With r2SCAN+rVV10, we obtain for Al₀.₈₃Sc₀.₁₇N with 16.7% cation-site Ga doping in the layered-hexagonal (h-BN-type) phase, layers held planar (relaxed lattice parameters and positions (zero stress), one Al₃₂Sc₈Ga₈N₄₈ SQS, no configurational averaging) a mean Al charge state from Bader partitioning, positive for electron loss of 2.52 e, a mean Ga charge state from Bader partitioning, positive for electron loss of 1.72 e, a mean Sc charge state from Bader partitioning, positive for electron loss of 1.89 e and a mean N charge state from Bader partitioning, positive for electron loss of -2.28 e. With r2SCAN+rVV10, we obtain for wz-AlN with a cation-site Lu concentration of 33.3% ((0001) film, ε_xx = ε_yy = +3%, single SQS cell (Al₃₂Lu₁₆N₄₈)) a mean Al charge state from Bader partitioning, positive for electron loss of 2.48 e, a mean Lu charge state from Bader partitioning, positive for electron loss of 1.94 e and a mean N charge state from Bader partitioning, positive for electron loss of -2.30 e. Calculations on P21/c Hf₀.₅Zr₀.₅O₂ co-doped with 12.5% Al and 6.25% Si on the cation sublattice, charge-compensated by vacancies on 3.12% of O sites (relaxed lattice parameters and positions (zero stress), one Hf₁₃Zr₁₃Al₄Si₂O₆₂ SQS, no configurational averaging) with r2SCAN+rVV10 yield a mean Al charge state from Bader partitioning, positive for electron loss of 2.59 e, a mean Hf charge state from Bader partitioning, positive for electron loss of 2.72 e, a mean Zr charge state from Bader partitioning, positive for electron loss of 2.68 e, a mean Si charge state from Bader partitioning, positive for electron loss of 3.31 e and a mean O charge state from Bader partitioning, positive for electron loss of -1.41 e. With r2SCAN+rVV10, we obtain for wurtzite AlN with Mg on 16.7% of the cation sites and Si on 16.7% of the cation sites (stress-free, one quasi-random Al32Mg8Si8N48 cell) a mean Al charge state from Bader partitioning, positive for electron loss of 2.50 e, a mean Mg charge state from Bader partitioning, positive for electron loss of 1.69 e, a mean Si charge state from Bader partitioning, positive for electron loss of 3.15 e and a mean N charge state from Bader partitioning, positive for electron loss of -2.47 e. With r2SCAN+rVV10, we obtain for layered hexagonal (held flat) Al0.67Sc0.33N with Ca on 4.17% of the cation sites and O on 4.17% of the anion sites (stress-free, one quasi-random Al30Sc16Ca2N46O2 cell) a mean Al charge state from Bader partitioning, positive for electron loss of 2.51 e, a mean Sc charge state from Bader partitioning, positive for electron loss of 1.89 e, a mean Ca charge state from Bader partitioning, positive for electron loss of 1.42 e, a mean N charge state from Bader partitioning, positive for electron loss of -2.29 e and a mean O charge state from Bader partitioning, positive for electron loss of -1.55 e. Calculations on polar orthorhombic (Pca21) ZrO2 with Al on 6.25% of the cation sites, Ge on 3.12% of the cation sites and compensating vacancies on 1.56% of the O sites (stress-free, one quasi-random Zr29Al2GeO63 cell) with r2SCAN+rVV10 (remark: the polar phase is strongly distorted) yield a mean Al charge state from Bader partitioning, positive for electron loss of 2.59 e, a mean Zr charge state from Bader partitioning, positive for electron loss of 2.69 e, a mean Ge charge state from Bader partitioning, positive for electron loss of 2.56 e and a mean O charge state from Bader partitioning, positive for electron loss of -1.36 e. Calculations on rs-Al₀.₆₇Sc₀.₃₃N with 16.7 cation% La (relaxed lattice parameters and positions (zero stress), one Al₂₄Sc₁₆La₈N₄₈ SQS, no configurational averaging) with r2SCAN+rVV10 yield a mean Al charge state from Bader partitioning, positive for electron loss of 2.48 e, a mean Sc charge state from Bader partitioning, positive for electron loss of 1.89 e, a mean La charge state from Bader partitioning, positive for electron loss of 1.79 e and a mean N charge state from Bader partitioning, positive for electron loss of -2.17 e. Calculations on antipolar o-ZrO₂ (Pbca) containing 3.12% Al and 3.12% Ga on a cation basis plus compensating V_O on 1.56% of the O sublattice (relaxed lattice parameters and positions (zero stress), one Zr₃₀AlGaO₆₃ SQS, no configurational averaging) with r2SCAN+rVV10 yield a mean Al charge state from Bader partitioning, positive for electron loss of 2.59 e, a mean Zr charge state from Bader partitioning, positive for electron loss of 2.69 e, a mean Ga charge state from Bader partitioning, positive for electron loss of 2.00 e and a mean O charge state from Bader partitioning, positive for electron loss of -1.35 e. With r2SCAN+rVV10, we obtain for the polar Pca2₁ phase of Hf₀.₅Zr₀.₅O₂ with 6.25 cat.% Al and compensating vacancies on 1.56% of O sites ((001) film, ε_xx = ε_yy = +2%, single SQS cell (Hf₁₅Zr₁₅Al₂O₆₃)) a mean Al charge state from Bader partitioning, positive for electron loss of 2.59 e, a mean Hf charge state from Bader partitioning, positive for electron loss of 2.73 e, a mean Zr charge state from Bader partitioning, positive for electron loss of 2.69 e and a mean O charge state from Bader partitioning, positive for electron loss of -1.37 e. With r2SCAN+rVV10, we obtain for wz-AlN with a cation-site Cr concentration of 4.17% (relaxed lattice parameters and positions (zero stress), one Al₄₆Cr₂N₄₈ SQS, no configurational averaging) a mean Al charge state from Bader partitioning, positive for electron loss of 2.50 e, a mean Cr charge state from Bader partitioning, positive for electron loss of 1.59 e and a mean N charge state from Bader partitioning, positive for electron loss of -2.46 e. With r2SCAN+rVV10, we obtain for a zb-AlN supercell with Zn substituted at 6.25% of the cation positions and 2.08% of the N positions emptied to compensate (relaxed lattice parameters and positions (zero stress), one Al₄₅Zn₃N₄₇ SQS, no configurational averaging) a mean Al charge state from Bader partitioning, positive for electron loss of 2.49 e, a mean Zn charge state from Bader partitioning, positive for electron loss of 1.00 e and a mean N charge state from Bader partitioning, positive for electron loss of -2.45 e. Calculations on layered hexagonal (held flat) AlN with Mg on 4.17% of the cation sites and Zr on 4.17% of the cation sites (stress-free, one quasi-random Al44Mg2Zr2N48 cell) with r2SCAN+rVV10 yield a mean Al charge state from Bader partitioning, positive for electron loss of 2.52 e, a mean Mg charge state from Bader partitioning, positive for electron loss of 1.71 e, a mean Zr charge state from Bader partitioning, positive for electron loss of 2.32 e and a mean N charge state from Bader partitioning, positive for electron loss of -2.48 e. Calculations on Al-doped, O-deficient Pca2_1 Hf₀.₅Zr₀.₅O₂ with Al on 6.25% of cation sites and O vacancies on 1.56% (charge-compensating) plus 1.56% (uncompensated) of the O sites (relaxed lattice parameters and positions (zero stress), one Hf₁₅Zr₁₅Al₂O₆₂ SQS, no configurational averaging) with r2SCAN+rVV10 yield a mean Al charge state from Bader partitioning, positive for electron loss of 2.59 e, a mean Hf charge state from Bader partitioning, positive for electron loss of 2.69 e, a mean Zr charge state from Bader partitioning, positive for electron loss of 2.64 e and a mean O charge state from Bader partitioning, positive for electron loss of -1.37 e. With r2SCAN+rVV10, we obtain for zinc blende AlN with Be on 12.5% of the cation sites and Si on 12.5% of the cation sites (stress-free, one quasi-random Al36Be6Si6N48 cell) a mean Al charge state from Bader partitioning, positive for electron loss of 2.49 e, a mean Si charge state from Bader partitioning, positive for electron loss of 3.14 e, a mean Be charge state from Bader partitioning, positive for electron loss of 1.73 e and a mean N charge state from Bader partitioning, positive for electron loss of -2.48 e. With r2SCAN+rVV10, we obtain for rs-Al₀.₇₅Sc₀.₂₅N with 4.17 cation% Y (relaxed lattice parameters and positions (zero stress), one Al₃₄Sc₁₂Y₂N₄₈ SQS, no configurational averaging) a mean Al charge state from Bader partitioning, positive for electron loss of 2.52 e, a mean Sc charge state from Bader partitioning, positive for electron loss of 1.89 e, a mean Y charge state from Bader partitioning, positive for electron loss of 1.96 e and a mean N charge state from Bader partitioning, positive for electron loss of -2.34 e. With r2SCAN+rVV10, we obtain for wz-AlN with a cation-site Sc concentration of 27.1% ((0001) film, ε_xx = ε_yy = +1%, single SQS cell (Al₃₅Sc₁₃N₄₈)) a mean Al charge state from Bader partitioning, positive for electron loss of 2.49 e, a mean Sc charge state from Bader partitioning, positive for electron loss of 1.89 e and a mean N charge state from Bader partitioning, positive for electron loss of -2.33 e. Calculations on wz-AlN with a cation-site Sc concentration of 4.17% (relaxed lattice parameters and positions (zero stress), one Al₄₆Sc₂N₄₈ SQS, no configurational averaging) with r2SCAN+rVV10 yield a mean Al charge state from Bader partitioning, positive for electron loss of 2.50 e, a mean Sc charge state from Bader partitioning, positive for electron loss of 1.88 e and a mean N charge state from Bader partitioning, positive for electron loss of -2.47 e. Calculations on ZB AlN:Zn,O (8.33% of cations replaced by Zn, 8.33% of anions by O) (relaxed lattice parameters and positions (zero stress), one Al₄₄Zn₄N₄₄O₄ SQS, no configurational averaging) with r2SCAN+rVV10 yield a mean Al charge state from Bader partitioning, positive for electron loss of 2.50 e, a mean Zn charge state from Bader partitioning, positive for electron loss of 1.11 e, a mean O charge state from Bader partitioning, positive for electron loss of -1.66 e and a mean N charge state from Bader partitioning, positive for electron loss of -2.45 e. Calculations on cation-deficient wurtzite Al₀.₇₅Sc₀.₂₅N with 2.08% of cation sites vacant to compensate Si on 6.25% of cation sites ((0001) film, ε_xx = ε_yy = 0%, single SQS cell (Al₃₂Sc₁₂Si₃N₄₈)) with r2SCAN+rVV10 yield a mean Al charge state from Bader partitioning, positive for electron loss of 2.50 e, a mean Sc charge state from Bader partitioning, positive for electron loss of 1.89 e, a mean Si charge state from Bader partitioning, positive for electron loss of 3.13 e and a mean N charge state from Bader partitioning, positive for electron loss of -2.33 e. With r2SCAN+rVV10, we obtain for wurtzite AlN with Li on 8.33% of the cation sites and Si on 16.7% of the cation sites (stress-free, one quasi-random Al36Si8Li4N48 cell) a mean Al charge state from Bader partitioning, positive for electron loss of 2.50 e, a mean Si charge state from Bader partitioning, positive for electron loss of 3.15 e, a mean Li charge state from Bader partitioning, positive for electron loss of 0.87 e and a mean N charge state from Bader partitioning, positive for electron loss of -2.47 e. With r2SCAN+rVV10, we obtain for the tetragonal (P42/nmc) phase of Hf₀.₅Zr₀.₅O₂ with cation-site Al on 12.5% of cation sites and anion-site F on 6.25% of anion sites (relaxed lattice parameters and positions (zero stress), one Hf₁₄Zr₁₄Al₄O₆₀F₄ SQS, no configurational averaging) (remark: the tetragonal cell is distorted, and is tetragonal only on average) a mean Al charge state from Bader partitioning, positive for electron loss of 2.60 e, a mean Hf charge state from Bader partitioning, positive for electron loss of 2.73 e, a mean Zr charge state from Bader partitioning, positive for electron loss of 2.69 e, a mean O charge state from Bader partitioning, positive for electron loss of -1.38 e and a mean F charge state from Bader partitioning, positive for electron loss of -0.86 e. With r2SCAN+rVV10, we obtain for layered hexagonal (held flat) Al0.67Sc0.33N with B on 8.33% of the cation sites (clamped to the wurtzite phase's (0001) plane at +3% biaxial strain, one quasi-random Al28Sc16B4N48 cell) a mean Al charge state from Bader partitioning, positive for electron loss of 2.51 e, a mean Sc charge state from Bader partitioning, positive for electron loss of 1.88 e, a mean B charge state from Bader partitioning, positive for electron loss of 2.23 e and a mean N charge state from Bader partitioning, positive for electron loss of -2.27 e. With r2SCAN+rVV10, we obtain for zinc blende Al0.67Sc0.33N with Zn on 6.25% of the cation sites and compensating vacancies on 2.08% of the N sites (stress-free, one quasi-random Al29Sc16Zn3N47 cell) a mean Al charge state from Bader partitioning, positive for electron loss of 2.48 e, a mean Sc charge state from Bader partitioning, positive for electron loss of 1.85 e, a mean Zn charge state from Bader partitioning, positive for electron loss of 0.92 e and a mean N charge state from Bader partitioning, positive for electron loss of -2.22 e. With r2SCAN+rVV10, we obtain for Ca and Hf co-doped wurtzite Al₀.₆₇Sc₀.₃₃N (2.08% and 2.08% of cation sites, respectively) (relaxed lattice parameters and positions (zero stress), one Al₃₀Sc₁₆HfCaN₄₈ SQS, no configurational averaging) a mean Al charge state from Bader partitioning, positive for electron loss of 2.49 e, a mean Sc charge state from Bader partitioning, positive for electron loss of 1.88 e, a mean Ca charge state from Bader partitioning, positive for electron loss of 1.42 e, a mean Hf charge state from Bader partitioning, positive for electron loss of 2.35 e and a mean N charge state from Bader partitioning, positive for electron loss of -2.26 e.